Calculated properties

Sc4Te5S in C2/m
functional: r2SCAN+rVV10
EFG Vzz (S): -1.55 ×10²¹ V/m²
(Vxx − Vyy)/Vzz at the S site: 0.47
absolute value of eQV_zz/h at the sulfur nucleus: 2.60 MHz
highest nuclear quadrupole resonance frequency of sulfur: 1.35 MHz

Na₂NiMnO₄ in P2/m
functional: r2SCAN+U
mh* along b: 0.68 mₑ
a-axis hole mass mh,a: 1.5 mₑ